{"formula": "the aqueous cleavage of the Si-O bond of SiF3-OSiH3 (a cluster model of SiO2) by acid hydrolysis with H3O⁺", "case": "no further explicit waters, etchant at 1 mol/L, associative path", "xc": "LC-ωPBE-D3(BJ)/SMD//B3LYP-D4", "remark": "this method missed its lab check; a structure keeps a stray imaginary mode; with so few waters the separated reactants lie too high, so the etchant seems too reactive", "Gibbs free energy of association of the separated reactants into the reactant complex at 25 °C [kJ/mol]": 30.2}
{"formula": "Ge-H bond cleavage in Ge(GeH3)(SiH3)2-H (SiGe cluster model) by aqueous HF", "case": "3 further explicit waters, etchant at 1 mol/L, direct path with no adduct", "xc": "ωB97M-V/C-PCM//B3LYP-D4", "remark": "this method missed its lab check", "Gibbs free energy of association of the separated reactants into the reactant complex at 25 °C [kJ/mol]": 44.5, "relative Gibbs free energy of the TS for Ge–F formation, Ge–H cleavage and H transfer at 25 °C (separated reactants = 0) [kJ/mol]": 171.8, "Gibbs free energy of the product complex relative to the separated reactants at 25 °C [kJ/mol]": 27.8}
{"formula": "solution-phase oxidation of the Ge-Ge linkage of Ge(GeH3)3-GeH3 (a molecular cluster representing germanium) by H2O2 together with HCl in water", "case": "3 further explicit waters, etchant at 1 mol/L, its parts already together, one-step oxidation", "xc": "LC-ωPBE-D3(BJ)/SMD//B3LYP-D4", "remark": "this method missed its lab check", "Gibbs free energy of association of the separated reactants into the reactant complex at 25 °C [kJ/mol]": 21.8, "GTS − G_reactants (separated reactants) for making 2 Ge-O bonds and breaking Ge-Ge and O-O, at 25 °C [kJ/mol]": 172.5, "Gibbs free energy of the product complex relative to the separated reactants at 25 °C [kJ/mol]": -328.3}
{"formula": "the aqueous cleavage of the Si-O bond of SiF3-OGa(OH)2(H2O) (a cluster model of a silicate of Ga) by HF", "case": "3 further explicit waters, etchant at 1 mol/L, associative path", "xc": "ωB97M-V/SMD//B3LYP-D4", "remark": "this method missed its lab check; includes the metal's uptake of water; the metal may hold too few waters; forms with a further bridge, which can be much lower, were left out", "Gibbs free energy of association of the separated reactants into the reactant complex at 25 °C [kJ/mol]": -9.2, "first transition-state free energy referenced to the reactants at infinite separation (silicon–fluorine bond formation, 25 °C) [kJ/mol]": 4.6, "G(first intermediate, adduct) − G(separated reactants) at 25 °C [kJ/mol]": -25.4, "free energy of the hydrogen-transfer transition state TS2 with respect to the isolated reactants at 25 °C [kJ/mol]": -14.6, "Gibbs free energy of the second intermediate (adduct) relative to the separated reactants at 25 °C [kJ/mol]": -19.1, "free-energy change at 25 °C on going from the isolated reactants to the third transition state (formation of the Si-O bond) [kJ/mol]": -0.6}
{"formula": "Hf-O bond scission of Hf(OSiH3)2(OH)-OSiH3 by water in aqueous solution, as a cluster model of Hf silicate", "case": "3 further explicit waters, in pure water, hydrolysis", "xc": "LC-ωPBE-D3(BJ)/SMD//B3LYP-D4", "remark": "this method missed its lab check; includes the metal's uptake of water; the metal may hold too few waters; forms with a further bridge, which can be much lower, were left out", "Gibbs free energy of association of the separated reactants into the reactant complex at 25 °C [kJ/mol]": -42.1, "ΔG‡ (Hf–O cleavage, 25 °C, vs. separated reactants) [kJ/mol]": 14.0, "Gibbs free energy of the product complex relative to the separated reactants at 25 °C [kJ/mol]": -19.3}
{"formula": "wet-etch step in which aqueous H2O2 breaks the Sc-O bond of the Sc2O3 cluster model ScF2(H2O)-OSc(OH)2(H2O) while keeping its own O-O bond", "case": "3 further explicit waters, etchant at 1 mol/L, a path on which the metal first binds the new group", "xc": "PBE0-D3(BJ)/SMD//B3LYP-D4", "remark": "this method missed its lab check; includes the metal's uptake of water; the metal may hold too few waters; forms with a further bridge, which can be much lower, were left out", "Gibbs free energy of association of the separated reactants into the reactant complex at 25 °C [kJ/mol]": -61.5, "first transition-state free energy referenced to the reactants at infinite separation (scandium–oxygen bond formation, 25 °C) [kJ/mol]": -34.4, "Gibbs free energy of the first intermediate (bond intact, new non-water ligand on the metal) relative to the separated reactants at 25 °C [kJ/mol]": -63.0, "ΔG(IM2) relative to isolated reactants (bond unbroken, new metal-bound group other than H₂O, T = 25 °C) [kJ/mol]": -74.8, "relative Gibbs energy of IM3 (bond unbroken, new non-aqua ligand on the metal center, separated reactants = 0, 25 °C) [kJ/mol]": -73.9, "Gibbs free energy of the fourth transition state (Sc-O bond cleavage) relative to the separated reactants at 25 °C [kJ/mol]": -38.3}
{"formula": "solution-phase (water) cleavage of Si-H in cluster SiH2(GeH3)-H representing SiGe, by H2O aided by H3PO4", "case": "3 further explicit waters, etchant at 1 mol/L, direct path with no adduct", "xc": "PBE0-D3(BJ)/SMD//B3LYP-D4", "remark": "this method missed its lab check", "Gibbs free energy of association of the separated reactants into the reactant complex at 25 °C [kJ/mol]": 23.9, "ΔG‡ vs. separated reactants (Si–O formation, Si–H cleavage, 4 H transfers, 25 °C) [kJ/mol]": 126.6, "Gibbs free energy of the product complex relative to the separated reactants at 25 °C [kJ/mol]": -18.6}
{"formula": "the aqueous cleavage of the Si-O bond of Si(OH)3-OSi(CH3)3 (a cluster model of a silylated oxide or low-k film) by HF with H3O⁺", "case": "3 further explicit waters, etchant at 1 mol/L, its parts already together, associative path", "xc": "r2SCAN-D4/SMD//B3LYP-D4", "remark": "this method missed its lab check", "Gibbs free energy of association of the separated reactants into the reactant complex at 25 °C [kJ/mol]": 16.1, "free energy of TS1 with respect to the isolated reactants at 25 °C (Si–F formation with 3 H transfers) [kJ/mol]": 61.0, "G(first intermediate, adduct) − G(separated reactants) at 25 °C [kJ/mol]": 26.6, "free energy of the hydrogen-transfer transition state TS2 with respect to the isolated reactants at 25 °C [kJ/mol]": 39.2, "Gibbs free energy of the second intermediate (adduct) relative to the separated reactants at 25 °C [kJ/mol]": 33.9, "ΔG(separated reactants → H-transfer TS3) at 25 °C [kJ/mol]": 36.8}
{"formula": "the aqueous cleavage of the Si-N bond of Si(OH)3-NH2 (a cluster model of silicon nitride) by HF2⁻", "case": "no further explicit waters, etchant at 1 mol/L, associative path", "xc": "PBE0-D3(BJ)/SMD//B3LYP-D4", "remark": "this method missed its lab check; with so few waters the separated reactants lie too high, so the etchant seems too reactive", "Gibbs free energy of association of the separated reactants into the reactant complex at 25 °C [kJ/mol]": -3.9, "first transition-state free energy referenced to the reactants at infinite separation (silicon–fluorine bond formation, 25 °C) [kJ/mol]": 42.6, "G(first intermediate, adduct) − G(separated reactants) at 25 °C [kJ/mol]": 17.9, "free energy of the hydrogen-transfer transition state TS2 with respect to the isolated reactants at 25 °C [kJ/mol]": 56.2, "Gibbs free energy of the second intermediate (adduct) relative to the separated reactants at 25 °C [kJ/mol]": -11.4, "Gibbs energy ΔG of the Si–N bond-breaking transition state TS3 at 25 °C referenced to infinitely separated reactants [kJ/mol]": -0.2}
{"formula": "aqueous cleavage of the Si-O bond of Si(OH)2-O in the ring Si(OH)2O(SiH2O) (a cluster model of strained SiO2) by OH⁻ with N(CH3)4⁺", "case": "3 further explicit waters, etchant at 1 mol/L, its parts already together, associative path", "xc": "ωB97M-V/C-PCM//B3LYP-D4", "remark": "this method missed its lab check", "Gibbs free energy of association of the separated reactants into the reactant complex at 25 °C [kJ/mol]": -42.6, "free energy of TS1 with respect to the isolated reactants at 25 °C (Si–O formation with 2 H transfers) [kJ/mol]": -2.1, "Gibbs energy of the addition intermediate at 25 °C measured from the isolated reactants [kJ/mol]": -70.8, "Gibbs free energy of TS2 (Si–O bond cleavage) relative to the separated reactants at 25 °C [kJ/mol]": -61.1, "Gibbs free energy of the product complex relative to the separated reactants at 25 °C [kJ/mol]": -137.3}
{"formula": "the aqueous oxidation of the Si-C bond of SiF3-CH2SiH3 (a cluster model of SiC or SiCO) by H2O2", "case": "3 further explicit waters, etchant at 1 mol/L, multistep oxidation", "xc": "PBE0-D3(BJ)/SMD//B3LYP-D4", "remark": "this method missed its lab check", "Gibbs free energy of association of the separated reactants into the reactant complex at 25 °C [kJ/mol]": 34.1, "Gibbs energy of the addition intermediate at 25 °C measured from the isolated reactants [kJ/mol]": 49.4, "Gibbs energy of the second transition state relative to the separated reactants (Si-O forms, C-O forms, Si-C breaks, O-O breaks and H transfer, 25 °C) [kJ/mol]": 115.4, "Gibbs free energy of the product complex relative to the separated reactants at 25 °C [kJ/mol]": -278.8}
{"formula": "HF2⁻-induced splitting of the Si–N bond of the water-solvated silicon nitride cluster Si(NH2)3-NH2", "case": "1 further explicit water, etchant at 1 mol/L, associative path", "xc": "DLPNO-CCSD(T)/CBS//B3LYP-D4 plus ωB97M-V/SMD solvation", "remark": "this method missed its lab check; with so few waters the separated reactants lie too high, so the etchant seems too reactive", "Gibbs free energy of association of the separated reactants into the reactant complex at 25 °C [kJ/mol]": 25.8, "first transition-state free energy referenced to the reactants at infinite separation (silicon–fluorine bond formation, 25 °C) [kJ/mol]": 63.4, "Gibbs energy of the addition intermediate at 25 °C measured from the isolated reactants [kJ/mol]": -6.4, "Gibbs free energy of TS2 (Si–N bond cleavage) relative to the separated reactants at 25 °C [kJ/mol]": 19.2, "Gibbs free energy of the product complex relative to the separated reactants at 25 °C [kJ/mol]": -43.0}
{"formula": "the aqueous cleavage of the Si-O bond of Si(OH)2F-OSi(OH)3 (a cluster model of SiO2) by water", "case": "2 further explicit waters, in pure water, associative path", "xc": "PBE0-D3(BJ)/SMD//B3LYP-D4", "remark": "this method missed its lab check", "Gibbs free energy of association of the separated reactants into the reactant complex at 25 °C [kJ/mol]": -4.3, "first transition-state free energy referenced to the reactants at infinite separation (silicon–oxygen bond formation, 25 °C) [kJ/mol]": 31.2, "G(first intermediate, adduct) − G(separated reactants) at 25 °C [kJ/mol]": 29.4, "Gibbs free energy of the second intermediate (adduct) relative to the separated reactants at 25 °C [kJ/mol]": 54.5, "relative free energy ΔG of the adduct INT3 at 25 °C with the separated reactants as reference [kJ/mol]": 48.6, "Gibbs free energy of the fourth transition state (Si-O bond cleavage) relative to the separated reactants at 25 °C [kJ/mol]": 50.1}
{"formula": "cleavage of the Ge–Ge bond in Ge(GeH3)(OH)2-GeH3 (Ge cluster model) by HF in aqueous solution", "case": "1 further explicit water, etchant at 1 mol/L, direct path with no adduct", "xc": "r2SCAN-D4/SMD//B3LYP-D4", "remark": "this method missed its lab check", "Gibbs free energy of association of the separated reactants into the reactant complex at 25 °C [kJ/mol]": 10.8, "Gibbs free energy of TS1 (Ge–F formation, Ge–Ge cleavage and H transfer) relative to the separated reactants at 25 °C [kJ/mol]": 166.6, "relative free energy of the post-cleavage intermediate carrying a new group on its center (25 °C, sum of isolated reactants set to zero) [kJ/mol]": 133.8, "free energy of the hydrogen-transfer transition state TS2 with respect to the isolated reactants at 25 °C [kJ/mol]": 135.5, "Gibbs free energy of the product complex relative to the separated reactants at 25 °C [kJ/mol]": -10.5}
{"formula": "aqueous-phase rupture of the Si–O linkage in Si(OH)F2-OSi(OH)3, a cluster mimicking SiO2, by a pair of HF molecules", "case": "3 further explicit waters, etchant at 1 mol/L, its parts already together, associative path", "xc": "ωB97M-V/C-PCM//B3LYP-D4", "remark": "this method missed its lab check", "Gibbs free energy of association of the separated reactants into the reactant complex at 25 °C [kJ/mol]": 20.9, "first transition-state free energy referenced to the reactants at infinite separation (silicon–fluorine bond formation, 25 °C) [kJ/mol]": 41.4, "G(first intermediate, adduct) − G(separated reactants) at 25 °C [kJ/mol]": 18.4, "relative Gibbs energy of TS2 (3 H transfers, 25 °C, separated reactants = 0) [kJ/mol]": 23.3, "Gibbs free energy of the second intermediate (adduct) relative to the separated reactants at 25 °C [kJ/mol]": 13.8, "G_rel of TS3 (Si–F formation + H transfer, 25 °C, zero at isolated reactants) [kJ/mol]": 35.0}
{"formula": "the aqueous cleavage of the Si-Si bond of Si(SiH3)(OH)2-SiH3 (a cluster model of silicon) by HF", "case": "2 further explicit waters, etchant at 1 mol/L, associative path", "xc": "LC-ωPBE-D3(BJ)/SMD//B3LYP-D4", "remark": "this method missed its lab check", "Gibbs free energy of association of the separated reactants into the reactant complex at 25 °C [kJ/mol]": 19.9, "free energy of TS1 with respect to the isolated reactants at 25 °C (Si–F formation with 2 H transfers) [kJ/mol]": 62.7, "Gibbs energy of the addition intermediate at 25 °C measured from the isolated reactants [kJ/mol]": 58.8, "free energy of the second transition state (Si–Si bond breaking, 2 hydrogen transfers) with respect to the isolated reactants at 25 °C [kJ/mol]": 99.7, "Gibbs free energy of the product complex relative to the separated reactants at 25 °C [kJ/mol]": -101.5}
{"formula": "aqueous cleavage of the Si-C bond of Si(OH)2-CH2 in the ring Si(OH)2CH2(SiH2CH2) (a cluster model of SiC or SiCO) by HF", "case": "3 further explicit waters, etchant at 1 mol/L, associative path", "xc": "ωB97M-V/SMD//B3LYP-D4", "remark": "this method missed its lab check", "Gibbs free energy of association of the separated reactants into the reactant complex at 25 °C [kJ/mol]": 24.0, "activation free energy ΔG‡ from the isolated reactants to TS1 at 25 °C (H transfer with formation of the Si-F bond) [kJ/mol]": 65.9, "Gibbs energy of the addition intermediate at 25 °C measured from the isolated reactants [kJ/mol]": 63.6, "ΔG(TS2) vs. separated reactants (Si–C scission, 2 H transfers, 25 °C) [kJ/mol]": 95.9, "Gibbs free energy of the product complex relative to the separated reactants at 25 °C [kJ/mol]": -169.4}
{"formula": "In–As bond cleavage in In(OH)2(H2O)-AsH2 (a cluster model of InAs) by HF in aqueous solution", "case": "6 further explicit waters, etchant at 1 mol/L, a path on which the metal first binds the new group", "xc": "r2SCAN-D4/SMD//B3LYP-D4", "remark": "this method missed its lab check; includes the metal's uptake of water; the metal may hold too few waters", "Gibbs free energy of association of the separated reactants into the reactant complex at 25 °C [kJ/mol]": -47.0, "Gibbs free energy of the first transition state (H transfer) relative to the separated reactants at 25 °C [kJ/mol]": 38.0, "Gibbs energy of the first intermediate relative to the separated reactants, with the bond whole and no new group other than water on the metal, 25 °C [kJ/mol]": 5.0, "G_rel(TS2) at 25 °C (In–F bond making, isolated reactants = 0) [kJ/mol]": 24.5, "ΔG(IM2) relative to isolated reactants (bond unbroken, new metal-bound group other than H₂O, T = 25 °C) [kJ/mol]": -10.4, "Gibbs energy ΔG of the In–As bond-breaking transition state TS3 at 25 °C referenced to infinitely separated reactants [kJ/mol]": 5.7}
{"formula": "hydrolytic cleavage of the silicon–germanium bond of the SiGe model compound SiH2(OH)-GeH3 facilitated by aqueous H3PO4", "case": "3 further explicit waters, etchant at 1 mol/L, direct path with no adduct", "xc": "LC-ωPBE-D3(BJ)/SMD//B3LYP-D4", "remark": "this method missed its lab check", "Gibbs free energy of association of the separated reactants into the reactant complex at 25 °C [kJ/mol]": 18.7, "Gibbs energy of the first transition state relative to the separated reactants (Si-O forms, Si-Ge breaks and 2 H transfers, 25 °C) [kJ/mol]": 114.4, "relative free energy of the post-cleavage intermediate carrying a new group on its center (25 °C, sum of isolated reactants set to zero) [kJ/mol]": 94.3, "Gibbs free energy of the product complex relative to the separated reactants at 25 °C [kJ/mol]": -60.1}
{"formula": "the aqueous cleavage of the W-O bond of WO2(OH)-OWO2OH (a cluster model of WO3) by F⁻", "case": "no further explicit waters, etchant at 1 mol/L, a path on which the metal first binds the new group", "xc": "LC-ωPBE-D3(BJ)/SMD//B3LYP-D4", "remark": "this method missed its lab check; includes the metal's uptake of water; the metal may hold too few waters; with so few waters the separated reactants lie too high, so the etchant seems too reactive; forms with a further bridge, which can be much lower, were left out", "Gibbs free energy of association of the separated reactants into the reactant complex at 25 °C [kJ/mol]": -81.0, "activation free energy ΔG‡ from the isolated reactants to TS1 at 25 °C (H transfer with formation of the W-F bond) [kJ/mol]": -73.3, "Gibbs free energy of the intermediate (bond intact, new non-water ligand on the metal) relative to the separated reactants at 25 °C [kJ/mol]": -109.4, "ΔG‡ of the second TS (W–O scission with H transfer, 25 °C) measured from the separated reactants [kJ/mol]": -77.8, "Gibbs free energy of the product complex relative to the separated reactants at 25 °C [kJ/mol]": -83.8}
{"formula": "aqueous cleavage of the In-O bond of In(OH)2(H2O)-OZn(OH)(H2O)2 (a cluster model of an oxide of In, Ga, Zn or Sn, such as IGZO or ITO) by H3PO4", "case": "3 further explicit waters, etchant at 1 mol/L, a path on which the metal first binds the new group", "xc": "r2SCAN-D4/SMD//B3LYP-D4", "remark": "this method missed its lab check; includes the metal's uptake of water; the metal may hold too few waters; forms with a further bridge, which can be much lower, were left out", "Gibbs free energy of association of the separated reactants into the reactant complex at 25 °C [kJ/mol]": -81.1, "first transition-state free energy referenced to the reactants at infinite separation (indium–oxygen bond formation, 25 °C) [kJ/mol]": -64.1, "Gibbs free energy of the intermediate (bond intact, new non-water ligand on the metal) relative to the separated reactants at 25 °C [kJ/mol]": -98.6, "ΔG‡ of the second TS (In–O scission with H transfer, 25 °C) measured from the separated reactants [kJ/mol]": -71.5, "Gibbs free energy of the product complex relative to the separated reactants at 25 °C [kJ/mol]": -82.7}
{"formula": "the aqueous cleavage of the Sn-O bond of Sn(CH3)(OH)2-OSn(OH)2CH3 (a cluster model of a tin-oxo resist) by HO2⁻ (keeping its O-O bond)", "case": "3 further explicit waters, etchant at 1 mol/L, a path on which the metal first binds the new group", "xc": "PBE0-D3(BJ)/SMD//B3LYP-D4", "remark": "this method missed its lab check; includes the metal's uptake of water; the metal may hold too few waters; forms with a further bridge, which can be much lower, were left out", "Gibbs free energy of association of the separated reactants into the reactant complex at 25 °C [kJ/mol]": -47.2, "free energy of TS1 with respect to the isolated reactants at 25 °C (Sn–O formation with 2 H transfers) [kJ/mol]": -16.9, "Gibbs free energy of the intermediate (bond intact, new non-water ligand on the metal) relative to the separated reactants at 25 °C [kJ/mol]": -38.0, "Gibbs free energy of TS2 (Sn–O bond cleavage) relative to the separated reactants at 25 °C [kJ/mol]": -15.4}
{"formula": "aqueous reaction of HF with Si(NH2)3–NH2 (a molecular model of silicon nitride) to cleave the Si–N linkage", "case": "6 further explicit waters, etchant at 1 mol/L, associative path", "xc": "r2SCAN-D4/SMD//B3LYP-D4", "remark": "this method missed its lab check", "Gibbs free energy of association of the separated reactants into the reactant complex at 25 °C [kJ/mol]": -18.7, "first transition-state free energy referenced to the reactants at infinite separation (silicon–fluorine bond formation, 25 °C) [kJ/mol]": 6.5, "Gibbs energy of the addition intermediate at 25 °C measured from the isolated reactants [kJ/mol]": -52.5, "Gibbs free energy of TS2 (Si–N bond cleavage) relative to the separated reactants at 25 °C [kJ/mol]": -28.6, "Gibbs free energy of the product complex relative to the separated reactants at 25 °C [kJ/mol]": -108.4}
{"formula": "In–N bond cleavage in In(OH)2(H2O)-NH2 (a cluster model of InN) by H3PO4 in aqueous solution", "case": "3 further explicit waters, etchant at 1 mol/L, a path on which the metal first binds the new group", "xc": "PBE0-D3(BJ)/SMD//B3LYP-D4", "remark": "this method missed its lab check; includes the metal's uptake of water; the metal may hold too few waters", "Gibbs free energy of association of the separated reactants into the reactant complex at 25 °C [kJ/mol]": -56.6, "Gibbs free energy of the first intermediate (bond intact, new non-water ligand on the metal) relative to the separated reactants at 25 °C [kJ/mol]": -68.8, "G_rel(TS2) at 25 °C (In–O bond making, isolated reactants = 0) [kJ/mol]": -51.7, "ΔG(IM2) relative to isolated reactants (bond unbroken, new metal-bound group other than H₂O, T = 25 °C) [kJ/mol]": -65.0, "Gibbs energy ΔG of the In–N bond-breaking transition state TS3 at 25 °C referenced to infinitely separated reactants [kJ/mol]": -9.6}